First-principles data

reaction Ru(C6H6)(chd)* → Ru(chd)* + C6H6* on Ru(10-15), chd: 1,3-cyclohexadiene | RPBE//rev-vdW-DF2 (remark: this method puts whole depositions too far uphill) | reaction energy (each species adsorbed separately): -2.18 eV
step in which adsorbed H2O and adsorbed Br react to give adsorbed HBr and adsorbed OH on Mo(110) | optB88-vdW//rev-vdW-DF2 (remark: not checked against measurements) | reaction energy (each species adsorbed separately): 1.11 eV